Substitutional tin paired with a fluorine interstitial defect in Si (charge 0, spin 1/2, about Cs symmetry, nucleus: Si with 3 Si at 2.33 Å and 1 Sn at 2.51 Å, 2.51 Å from the atom with the most spin) was studied in PBEsol on HSE06 geometries (remark: this charge is never the stable one; probably depends on the cell's size; the isotropic part lacks core polarization), where its ²⁹Si Fermi contact term equals -29.3 MHz and its anisotropic ²⁹Si hyperfine constant b (A∥ = a + 2b) equals -2.92 MHz.